First-principles data

hydroxylated α-cristobalite SiO2(101) (single silanols, 4.9 OH/nm²), reaction O-H* + ZnMe2 → O-ZnMe* + CH4 (first ligand exchange), computational cell spanning 1.63 nm^2 | transition-state theory on rev-vdW-DF2//r²SCAN+rVV10 (remark: r2SCAN+rVV10 missed its lab check on barriers) | decadic logarithm of the unimolecular rate constant (s⁻¹) for reaction of the adsorbed complex at 300 °C: 7.9 | decadic logarithm of the unimolecular rate constant (s⁻¹) for reaction of the adsorbed complex at 400 °C: 8.5